First-principles data

Sn2O3 in No. 14; HSE; calculated direct gap Eg^dir: 2.62 eV
Li3Ti2V3O10 in No. 2; HSE; calculated direct gap Eg^dir: 2.59 eV; calculated density: 3.89 g/cm³; signed distance to the hull of all other phases (positive above): 45 meV atom⁻¹